DFT results

Within HSE06+D3, Ga2In4Se5S (space group P3m1, trigonal) (uniaxial strain ∥ [1-100]: +1.2%) is found to have a cell parameter a of 3.933 Å, a unit cell dimension c of 25.09 Å, a mass per unit volume of 5.103 g/cm^3, an average nearest-neighbor distance ⟨d_NN⟩ of 2.561 Å, a minimum distance from S to its nearest neighbors of 2.522 Å and a maximum distance from S to its first-shell neighbors of 2.529 Å.
Ag5F4I (space group I4/m, tetragonal) (+2.25% (001) biaxial strain) was studied in M08-SO, where its theoretical smallest valence-to-conduction band gap at the same k-point equals 4.896 eV.
Within PET-OMAD-S (machine-learned potential), Zr2V2Si3 (space group C2/m) is found to have a G_VRH of 78.49 GPa, a polycrystalline Young's modulus (Hill) of 200.2 GPa, a Poisson's ratio (Hill) of 0.275, an isotropic aggregate V_P of 6.709 km/s, a transverse wave speed c_T in a polycrystalline solid of 3.735 km/s and a Debye temperature Θ_D from the average sound velocity of 496.2 K.
Zn3SiO2F6 (space group P-3m1) was studied in LDA, where its theoretical band gap E_g equals 3.36 eV.
Within GGA-PBEsol, In2Ga2PSb3 (space group P-4m2) is found to have a c44 of 34.93 GPa, a Poisson's ratio (Hill) of 0.276, an empirical-model Hv of 4.143 GPa, an isotropic aggregate V_P of 4.034 km/s, a transverse wave speed c_T in a polycrystalline solid of 2.245 km/s and a Debye temperature Θ_D from the average sound velocity of 241.8 K.
Within GAM, Au2Sr2PAs (space group P-6m2, hexagonal) is found to have a G_VRH of 28.72 GPa, a polycrystalline Young's modulus (Hill) of 72.24 GPa, a c11 of 112.6 GPa, a c12 of 44.89 GPa, a c13 of 18.63 GPa and a c33 of 75.31 GPa.
SrO2 (space group Pnma, orthorhombic) (external pressure of 10 GPa) was studied in HSE, where its theoretical smallest valence-to-conduction band gap at the same k-point equals 6.223 eV.
Within r²SCAN, Sr2AgPd3Al4 (space group P-4m2) is found to have a cell volume per atom of 20.5 Å³/atom.
Within WC, PbHgSTe (space group R3m, rhombohedral) is found to have a cell volume per atom of 33.6 Å³/atom.
ordered In0.8Ga0.2P (space group I-4, tetragonal) was studied in LDA, where its m_h* (harmonic average over directions) equals 0.127 m₀, its G_VRH equals 37.65 GPa, its polycrystalline Young's modulus (Hill) equals 96.69 GPa, its c11 equals 116.5 GPa and its c12 equals 49.32 GPa.
V3Ta5N6 (space group C2/m, monoclinic) was studied in GGA-PBEsol, where its softest optical mode frequency at q = 0 (negative if unstable) equals 79.81 cm^-1.
V3S2Te4 (space group P3m1) (spins alternating (11-20) planes) was studied in rev-vdW-DF2, where its mass per unit volume equals 6.011 g/cm^3 and its average nearest-neighbor distance ⟨d_NN⟩ equals 2.584 Å.
Within GGA-PBEsol, Sr2SiCN4 (space group C2/m, monoclinic) (-1.6% (001) biaxial strain) is found to have a m_h* (harmonic average over directions) of 1.175 m₀, an energy relative to the unstrained structure of 2.248 meV/atom and an average in-plane stress (σ_xx + σ_yy)/2 (tensile > 0) of -1.127 GPa.
C28H26Si2 (space group P-1) was studied in LDA, where its theoretical band gap E_g equals 1.01 eV.
Hf2ZrSiO8 (space group P-42m) was studied in HSE, where its E_f equals -3.48 eV per atom.
NaRbGeF6 (space group P312, trigonal) was studied in GGA-PBEsol, where its softest optical mode frequency at q = 0 (negative if unstable) equals 47.52 cm^-1, its ⟨ε_∞⟩ equals 1.849, its directionally averaged long-wavelength refractive index equals 1.360 and its birefringence Δn (n_e − n_o) equals -0.005.